Compound	Space group	Method	Result
SrAuZn₂Si	Fmm2	PBEsol	avg. distance from Si to its 4 NNs 2.503 angstrom
ordered LaCo₂Si₀.₅Ge₁.₅	Amm2	r²SCAN	avg. distance from Si to its 4 NNs 2.257 angstrom
SiGe3S4Se4	P1	HSE06	avg. distance from Si to its 4 NNs 2.208 angstrom
Ca₂Os₂Si₂C	C2/m	r²SCAN	avg. distance from Si to its 4 NNs 2.473 angstrom
ordered BaRhSi₂.₅Ge₀.₅	Amm2	r²SCAN	avg. distance from Si to its 4 NNs 2.542 angstrom
ordered Sn₀.₂₅Si₀.₁₂₅Ge₀.₆₂₅	Cm	r²SCAN	avg. distance from Si to its 4 NNs 2.481 angstrom; avg. distance from Ge to its 4 NNs 2.523 angstrom
Si₂GeO₆	Cc	r²SCAN	avg. distance from Si to its 4 NNs 1.618 angstrom; avg. distance from Ge to its 4 NNs 1.734 angstrom
ordered AlSi₀.₅Ge₀.₅Te₃	Cm	r²SCAN+rVV10	avg. distance from Si to its 4 NNs 2.466 angstrom; avg. distance from Ge to its 4 NNs 2.519 angstrom
SiGeS4	P21	r²SCAN+D3(BJ)	avg. distance from Si to its 4 NNs 2.134 angstrom; avg. distance from Ge to its 4 NNs 2.225 angstrom